DFT results

With r2SCAN + a wind-force scattering model, we obtain for the migration of a substitutional Fe impurity atom into a neighboring V_Mo in Mo (molybdenum) [Im-3m] (2.73 Å hop along (0.5, 0.5, 0.5) in fractional coordinates) (remark: this method missed its lab check; the calculated sign isn't robust; its sign is often wrong in transition metals) an electron-wind coefficient K, the wind's effective charge times the resistivity (negative if pushed along the electron flow) (current along the jump) of -30 μΩ cm.
With r2SCAN+rVV10, we obtain for the initially clean (0001) facet of α-phase Al2O3 with HBr adsorbed to a surface density of 10.2 × 10¹⁴ molecules/cm² (simulation cell with a 1.37 nm² cross-section parallel to the surface) (remark: a rebuilt layer, which a real surface needn't reach) a mean Bader charge before the modification (surface Al bonded to 1 Br of the added atoms) of 2.58 e, a mean Bader charge after the modification (surface Al bonded to 1 Br of the added atoms) of 2.56 e, a mean length of the intact back bonds to O before the modification (surface Al bonded to 1 Br of the added atoms) of 1.864 Å and a mean length of the intact back bonds to O after the modification (surface Al bonded to 1 Br of the added atoms) of 1.873 Å.